Calculated properties

tetragonal strontium titanium manganese oxide Sr₂TiMnO₆ (P4/mmm, no. 123), shear strain of +1.5% between the [110] and [001] directions by DFT-PBE (remark: not the ground state; doubtful) => density of electronic states g(E) within roughly 0.2 eV on either side of the Fermi level 0.074 states/eV per atom, spin polarization near EF 95.16 %
TiW3CN3 (P3m1) by WC => density of electronic states g(E) within roughly 0.2 eV on either side of the Fermi level 0.441 states/eV per atom
Ru3Pt2 (P-3m1) by DFT-PBEsol => density of electronic states g(E) within roughly 0.2 eV on either side of the Fermi level 1.413 states/eV per atom
Mg3ZnSe4 (Pm-3m) by rSCAN (remark: doubtful) => density of electronic states g(E) within roughly 0.2 eV on either side of the Fermi level 0.023 states/eV per atom